r2SCAN+rVV10 run on C2H2 on OH/H-terminated Si(100)-(2×1), one of each per dimer, with the OH groups all on one side of the dimer row, molecularly adsorbed at 0.85 per nm² (remark: at best metastable, as a reacted form is lower in r2SCAN+rVV10) finished: adsorption-induced change in vacuum level, ΔE_vac = -0.05 eV